{"compound": "V2Pt9Ga", "space_group": "P4/mmm", "method": "MS1", "remark": "doubtful: it includes the strain energy of another functional's geometry", "formation energy from the elements [eV/atom]": -0.58}
{"compound": "GeSnC3", "space_group": "Imm2", "method": "PBEsol", "remark": "doubtful: it relaxed to a cell whose proportions differ from the given one's by over 8%", "formation energy from the elements [eV/atom]": 1.04}